compound	case	theory	remark	result
freestanding Hf0.5Zr0.5O2 membrane with (100) faces and 6 cation layers, derived from the polar oIII polymorph (Pca2_1)	polarized along c, alternating planes of hafnium and zirconium, 2 oxygen per 26 Å² of each face exchanged for 2 fluorine apiece	PBEsol on r2SCAN+rVV10 geometries	not checked against measurements; the bare film is only metastable	reaction energy ΔEr of the pristine film with HF, releasing H2O, per O replaced by 2 F (negative if favourable) -2.045 eV
a free-standing (001) film of 6 cation layers cut from tetragonal (P42/nmc) HfO2	indexed on a 3.6 × 3.6 × 5.2 Å cell, with 1 HCl taken up on each face per 25 Å² cell	HSE06 on r2SCAN+rVV10 geometries	not checked against measurements; the film left that phase as it relaxed, and what it became depends on the search; the bare film is only metastable	total-energy change on adsorption per HCl added to the pristine slab (negative if stabilizing) -2.031 eV
freestanding ZrO2 membrane with (011) faces and 8 cation layers, derived from the polar oIII polymorph (Pca2_1)	bulk P along [001], NH-substituted surfaces (3 O replaced per 38 Å² on each)	HSE06 on r2SCAN+rVV10 geometries	not checked against measurements; includes the effect of the field from its faces' net charge; the bare film is only metastable	reaction energy relative to the bare film per O replaced by NH, with NH3 consumed and H2O released (negative if favorable) 0.940 eV